Calculated properties

[rev-vdW-DF2] a-SiO2 (4.1 OH/nm²), band of the O-H stretch of OH bonded to Si (2 modes per cell) at the reacting site before the step O-H* + SiH3(NiPr2) → O-SiH3* + HNiPr2, 1.5 nm² cell (remark: not checked against measurements; one small patch, and a learned potential made the glass): infrared intensity (per cell, field normal to the surface) = 100 km/mol
[GGA-PBEsol] (2×1) phase of H-covered Si(001), band of the rock of BH2 bonded to two Ge (one mode per cell) at the reacting site after the step BH3(g) + H* → BH2* + H2(g) (at a surface Ge atom next to Ge), 2.4 nm² cell (remark: not checked against measurements; the product may have lower forms; rough, from few k-points): infrared intensity (per cell, summed over both in-plane directions) = 490 km/mol